Ni3CoO4 (P2/m), uniaxially strained by +1.5% along [100], zero transverse strain
functional: PBE+U
net magnetic moment μ: 0.1 μB per atom